NiSiGe (F-43m, no. 216) | optB88-vdW | theoretical energy band gap: 0.00 eV
Al3GaGeO8 (Cm, no. 8) | LDA (remark: doubtful: it includes the strain energy of another functional's geometry) | energy relative to the composition-weighted average of Ga4GeO8 and Al4GeO8 in their C2/m forms: 5.537 meV atom⁻¹
PtPdSi (P4/nmm, no. 129) | HISS+SOC | theoretical energy band gap: 0.00 eV
MgLa2SiO6 (I4/m, no. 87), biaxial ε∥ = +2.4%, (001) plane | mBEEF | strain-induced change in total energy: 11.43 meV atom⁻¹ | mean in-plane stress σ∥ (positive = tensile): 6.908 GPa
HgZn4SeTe4 (Cm, no. 8), biaxial ε∥ = +1.5%, (001) plane | HSE06 | average volume per atom: 29.3 Å3/atom
Sr2KTl3O4 (Cm) | r2SCAN+D3(BJ) | formation enthalpy: -1.78 eV atom⁻¹
Mg2TiCu (I4/mmm, no. 139) | HSE06 | average volume per atom: 17.6 Å3/atom
BSi2P (I-42d, no. 122), uniaxially strained by +2.4% along [100] | r2SCAN | c: 9.805 Å | density: 2.646 g/cm³ | mean nearest-neighbour (NN) spacing: 2.092 Å | shortest Si–neighbor distance in the first coordination shell: 2.022 Å | longest center-to-vertex distance in the Si coordination polyhedron: 2.024 Å | avg. transverse strain εT: -0.522 %
Li2Cu (I4/mmm, no. 139) | r2SCAN (remark: without LO-TO splitting) | maximum zone-center phonon frequency (no LO-TO splitting): 352 cm^-1
titanium trisulfide (TiS3) (Cmcm, no. 63), biaxial ε∥ = -1.5%, (010) plane | r2SCAN+D3(BJ) | longest center-to-vertex distance in the S coordination polyhedron: 2.612 Å | strain perpendicular to the (010) plane: 0.598 %
CaCu5 (F-43m, no. 216) | optB86b-vdW | formation enthalpy: -0.07 eV atom⁻¹
ZrTi3Ag2Cu2 (I4mm, no. 107) | PET-OMat-S (machine-learned potential) | bulk modulus B0: 112 GPa
Sr2CaMg6N6 (P-31m, no. 162) | LMBJ (remark: doubtful) | CBM effective mass: 0.65 m_e
BiSbTe5 (Cm, no. 8), uniaxially strained by -3% along [010] | rVV10 | strain-induced change in total energy: 4.165 meV atom⁻¹ | axial stress under uniaxial loading (tensile positive): -1.218 GPa
HgZn3STe3 (P3m1, no. 156) | MACE-MPA-0 (machine-learned potential) | minimum optical phonon frequency ω_min at the Γ point (imaginary modes negative): 24.71 cm^-1
WMoPt4 (P4/mmm), +1.6% uniaxial strain along [001] | r2SCAN | avg. transverse strain εT: -0.479 %
In2Ga2AsSbP2 (Pm), at 1 GPa | HSE06 (remark: without LO-TO splitting) | maximum zone-center phonon frequency (no LO-TO splitting): 366 cm^-1
potassium hexafluorotantalate (KTaF6) (Fm-3m, no. 225) | HSE06 | minimum optical phonon frequency ω_min at the Γ point (imaginary modes negative): 21.32 cm^-1
Ca4TaNbP6 (C2, no. 5) | PBEsol | N(E) within ~0.4 eV of EF: 0.180 states/eV per atom
ZnCd3O8 (R-3, no. 148) | r2SCAN+rVV10 | average volume per atom: 11.6 Å3/atom
V2Pt3 (I4/mmm, no. 139) | PBEsol (remark: without LO-TO splitting) | maximum zone-center phonon frequency (no LO-TO splitting): 315 cm^-1
CuZr2 (C2/m, no. 12), P = 5 GPa | r2SCAN (remark: without LO-TO splitting) | maximum zone-center phonon frequency (no LO-TO splitting): 253 cm^-1
NiPt (R-3m) | r2SCAN (remark: doubtful: the result may have an error that comes from the set-up or the analysis) | minimum optical phonon frequency ω_min at the Γ point (imaginary modes negative): 16.94 cm^-1
Pb4GeSn3 (P-43m, no. 215) | TM | formation enthalpy: 0.30 eV atom⁻¹
ZrAlN2 (I41/amd), on the lattice of NbAlN2 | PBEsol | N(E) within ~0.2 eV of EF: 0.205 states/eV per atom
TiZnAl (P-6m2, no. 187), fixed TiZnGa cell | PBEsol | N(E) within ~0.2 eV of EF: 0.446 states/eV per atom | mean magnitude of the group velocity on the Fermi surface: 3.579 10⁵ m/s | direction-averaged Drude plasma frequency: 3.341 eV | basal-plane Drude plasma energy ħω_p: 2.125 eV | unscreened plasma frequency along c: 4.946 eV | directionally averaged resistivity–mean free path product: 17.67 10⁻¹⁶ Ω m²
Au3NbTe4 (P-43m, no. 215), biaxial ε∥ = -2%, (110) plane | r2SCAN | average volume per atom: 30.2 Å3/atom
titanite-type CaGe2O5 (C2/c), +2% biaxial strain in the (001) plane, other dimensions held | r2SCAN | minimum optical phonon frequency ω_min at the Γ point (imaginary modes negative): 87.85 cm^-1 | ⟨ε∞⟩: 3.562 | direction-averaged n(0): 1.887
Sm2ZnIn (P4/mmm, no. 123) | HSE06 | theoretical energy band gap: 0.00 eV
In3BN3P (P3m1), +2% biaxial strain in the (11-20) plane | r2SCAN+SOC | strain-induced change in total energy: 10.34 meV atom⁻¹ | mean in-plane stress σ∥ (positive = tensile): 5.530 GPa
NbPt2S2Se4 (P3m1, no. 156) | vdW-DF-cx | average volume per atom: 20.4 Å3/atom
CaSnSeO6 (P312, no. 149) | PBEsol | average volume per atom: 12.7 Å3/atom